Calculated properties

BLiO4Si in I-4, No. 82
functional: GW (G0W0@HSE06)
calculated band gap: 10.2 eV

CdLi2Se2SnTe2 in C2, No. 5
functional: DD-RSH-CAM
calculated band gap: 2.1 eV